First-principles data

Task: estimate the r²SCAN result for C substituting for B (10-fold site) in Mo5B3 [Fmmm] (1 in 12).
Answer: D(E) averaged from about 0.4 eV below to about 0.4 eV above E$_{F}$ 0.505 states/eV per atom

Task: estimate the r²SCAN+rVV10 result for a neutral O interstitial (O$_\text{i}$) in tetragonal Mg$_{2}$WRh$_{3}$ [P4/mmm] (24-atom cell).
Answer: D(E) averaged from about 0.4 eV below to about 0.4 eV above E$_{F}$ 0.574 states/eV per atom

Task: estimate the TM result for Re at the W position (ReW) (site 1 of 2) in tetragonal TaW$_{4}$Si$_{10}$ [I4/mmm] (12.5% Re).
Answer: D(E) averaged from about 0.4 eV below to about 0.4 eV above E$_{F}$ 0.170 states/eV per atom

Q: What does OFR2 give for Ta4B7P [Cmmm] (close pair)?
A: The D(E) averaged from about 0.4 eV below to about 0.4 eV above E$_{F}$ is 0.366 states/eV per atom.